Compound; Space group; System; Method; Remark; Result
gas-phase reaction B(nPr)3 → BH(nPr)2 + propene; -; -; ωB97M-V; -; "size of the imaginary frequency along the reaction coordinate at the transition state 220 cm-1; R_TS(C-H) for bond breaking 1.857 Å; R_TS(B-C) for bond breaking 1.829 Å; d(B-H) of the forming bond in the transition state 1.232 Å"
aqueous reaction of water with the SiGe model cluster GeH2(SiH3)-SiH3 that breaks the Ge–Si bond; -; 3 further explicit waters, in pure water, direct path with no adduct; ωB97M-V/SMD//B3LYP-D4; "this method missed its lab check; in ωB97M-V/SMD it lies below a neighboring minimum, so is no barrier from that side"; Gibbs energy ΔG at 25 °C of transition state 2 (2 hydrogen transfers) referenced to infinitely separated reactants 184.6 kJ mol⁻¹
reaction BCl(NH3)(g) → B(NH3)(g) + Cl(g); -; -; r2SCAN-D4//ωB97X-D3(BJ); not checked against measurements; energy required to break the bond at T = 0 K 4.86 eV
bixbyite In2O3; Ia-3; Na_In center, on the 24d site with 6 O neighbours at a mean 2.19 Å; DD-RSH-CAM; "a charge may not be stable; the host's gap may be too wide"; "E(1+/2+) - E_VBM 1.23 eV; E_CBM - E(1+/2+) 2.45 eV"
wurtzite InN; P63mc; P on In's site, charge +2, no free-carrier scattering, 1e20 defects/cm³, 300 K, relaxation-time approximation; HSE06 (partly with r2SCAN force constants) + T-matrix and Boltzmann transport; "the same calculation in r2SCAN missed its lab check on dopants that give free carriers; the defect's scattering is probably a little low"; "phonon frequency f_50 at 50% of the accumulated κ_ph 1.5 THz; phonon mean free path Λ corresponding to a normalized cumulative thermal conductivity of 50% 590 nm"
Ge; -; (F_i + V_Ge) complex, net spin 1 μB at charge 0 and 2 μB at charge -1; DFT-HSE06; the spin is unsure; "acceptor ionization energy (1-/0) 0.31 eV; E_CBM - E(1-/0) 0.48 eV"
reaction Ta(N(CH3)2)2* → Ta(N(CH3)2)* + N(CH3)2* on Al-terminated Al3Ta(110); -; -; optB88-vdW//rev-vdW-DF2; the same calculation in rev-vdW-DF2 missed its lab check; energy barrier for the surface reaction from the adsorbed initial state 1.06 eV
zincblende AlP; F-43m; B_P center; DD-RSH-CAM; a further charge may be stable; "highest thermodynamically stable charge state 0.00 e; lowest thermodynamically stable charge state -2 e"
reaction Cu(hfac)* + O* → Cu* + CF3C(O)2CHC(CF3)O* on Cu(111); -; hfac: hexafluoroacetylacetonate; optB88-vdW//rev-vdW-DF2; "the same calculation in rev-vdW-DF2 missed its lab check; the saddle is only one stage's, and another may be higher; DFT didn't follow the whole path"; activation barrier from reactants adsorbed at infinite separation 0.56 eV
4H-CSi; -; O_i center, net spin 1 μB at charge +1 and 0 μB at charge 0, in a metastable form at charge 0; HISS; "the carrier changes its orbital on the way; from an extrapolated curve; such barriers missed their lab check, and real ones can be far lower"; "height of the crossing point above the initial-state minimum in the configuration coordinate diagram, hole capture at q = 0 0.12 eV; activation barrier for capture of a hole at charge 0, Marcus model 0.05 eV"
α-cristobalite SiO2(101) with 4.9 single silanols per nm²; -; "reaction O-Mo(NtBu)2(NMe2)* → O-Mo(NtBu)(NMe2)(NH)* + Me2C=CH2 (alkene elimination; following O-H* + Mo(NtBu)2(NMe2)2 → O-Mo(NtBu)2(NMe2)* + HNMe2; the grafted Mo is bonded to one O of the surface), 1.63 nm² cell"; ωB97M-V//r2SCAN+rVV10; "not checked against measurements; a lower path may exist"; "E_a (relative to an intermediate) 2.39 eV; reverse activation barrier with an intermediate as starting state 0.91 eV; effective energy barrier including the desorption step (largest climb from any state to any later state) 2.39 eV"
gaseous SbH; -; name: antimony monohydride; ωB97M-V without VV10//ωB97X-D3(BJ); -; μ 0.21 D
gas-phase dissociation SiMe2(NEtMe)⁺ → SiMe2 + NEtMe⁺ (rearranged); -; -; ωB97M-V//ωB97X-D3(BJ); not checked against measurements; dissociation energy (T = 0 K) 2.68 eV
Si–H bond-breaking reaction of Si(OSiH3)3–H, a cluster model for native SiO_x on Si, with OH⁻(aq); -; 3 further explicit waters, etchant at 1 mol/L, associative path; ωB97M-V/C-PCM//B3LYP-D4; "this method missed its lab check; the change with temperature is unreliable"; log₁₀(k_TST/s⁻¹) per bond (80 °C, [etchant] = 1 M) 3.5
amorphous Ta2O5 with 4.7 OH per nm²; -; bis(dimethylamino)dimethylsilane adsorbed, 1.27 nm² cell; transition-state theory on ωB97M-V//r2SCAN+rVV10; "not checked against measurements; one patch of a glass that a learned potential made; the slab has a lower form"; "Arrhenius activation energy of molecular desorption at 250 °C 1.26 eV; decadic logarithm of the molecular desorption rate constant in s⁻¹ at 150 °C 5.3; decadic logarithm of the molecular desorption rate constant in s⁻¹ at 250 °C 8.2; decadic logarithm of the molecular desorption rate constant in s⁻¹ at 350 °C 10.1; decadic logarithm of the molecular desorption rate constant in s⁻¹ at 450 °C 11.5"
indium-doped wurtzite GaN (33.3% of cation sites); -; stress-free, one quasi-random Ga32In16N48 cell; DFT-PBEsol; not checked against measurements; piezoelectrically stiffened longitudinal sound velocity along the c axis 7.02 km/s
TiF4 + SiH2I2 → TiF3I + SiH2FI (gas-phase ligand exchange); -; -; ωB97M-V//ωB97X-D3(BJ); -; "Eckart tunneling coefficient of the highest-lying transition state at 100 °C 1; Eckart tunneling coefficient of the highest-lying transition state at 200 °C 1; Eckart tunneling coefficient of the highest-lying transition state at 300 °C 1; Eckart tunneling coefficient of the highest-lying transition state at 400 °C 1"
amorphous oxide of Ga and Zn in the atomic ratio 2:1; -; Zn atom (bonded to 4 O at 1.91 to 2.11 Å), defect-free, quenched sample 2; DFT-r2SCAN; "such values missed their lab check; a learned potential made the glass"; "⁶⁷Zn quadrupole coupling constant (C_Q) 21.1 MHz; asymmetry η_Q of the quadrupole coupling tensor 0.27"
interstitial O near the interface of amorphous Al2O3 on amorphous InGaZnO4; -; 2.3 Å into the amorphous InGaZnO4 from interface 1, bonded to 2 O at charge +2, bonded to 2 Ga + 1 Zn at charge -2; DFT-HSE06; "one site in one model; a metastable level; the glass itself may hold the carrier; the defect moves or rebonds away from this site; not converged with the cell's size; this method missed its lab check"; "E_t − E_v (0/-1), a-InGaZnO4 1.93 eV; CTL (0/-1) depth below the a-InGaZnO4 CBM 0.69 eV; E_t − E_v (0/-1), a-Al2O3 1.52 eV; CTL (0/-1) depth below the a-Al2O3 CBM 3.92 eV"
tetragonal (P42/nmc) ZrO2 with Gd on 6.25% of the cation sites, Ti on 3.12% of the cation sites and compensating vacancies on 1.56% of the O sites; -; stress-free, one quasi-random Zr29Gd2TiO63 cell; r2SCAN+rVV10; -; "mean q_B(Gd) 2.22 e; mean q_B(Zr) 2.69 e; mean q_B(Ti) 2.32 e; mean q_B(O) -1.35 e"
B2Ti; P6/mmm; vacancy-assisted nickel migration, on Ti's site, paired with a vacancy of Ti; DFT-r2SCAN; "not checked against measurements; an upper bound; activation energies built on it missed their lab check"; "activation energy for migration within the (001) plane 4.71 eV; upper bound on the 3D migration barrier 8.65 eV; E_saddle,max (solute hops) − E_min (solute–vacancy pair) 1.36 eV"
reaction AlCpCl2* → AlCpCl* + Cl* on Al/Ni-terminated NiAl(110); -; -; harmonic transition-state theory on optB88-vdW//rev-vdW-DF2; the same calculation in rev-vdW-DF2 missed its lab check on barriers; "log10 of the forward rate constant in s⁻¹ at 200 °C 8.8; log10 of the forward rate constant in s⁻¹ at 300 °C 9.5; log10 of the forward rate constant in s⁻¹ at 400 °C 10.0; log10(k_rev/s⁻¹) at 300 °C, per site at unit coverages 12.1; log₁₀ of the surface reaction probability per collision from the gas phase at 300 °C 0.0"
Co; P63/mmc; (0001) cleavage through a layer of substitutional Mo on Co sites, 4.78 Mo per nm² or 1 per 4 primitive cells of the plane, neutral cell, cut between atomic planes 1.98 Å apart; RPBE on rescaled PBEsol geometries; not checked against measurements; "W_sep(with Mo) − W_sep(pure) per Mo atom for rigid cleavage 0.16 eV; rigid-block cohesive strength estimated at the separation of maximum traction in PBEsol 29.4 GPa; relative change in peak traction with respect to the pure crystal, estimated at the PBEsol peak opening 1.5 %"
amorphous-phase W80P20; -; melt-quenched, atoms at rest; r2SCAN + Kubo-Greenwood on PBEsol geometries; "this method missed its lab check on glasses; a learned potential made the glass"; residual electrical resistivity 149 μΩ-cm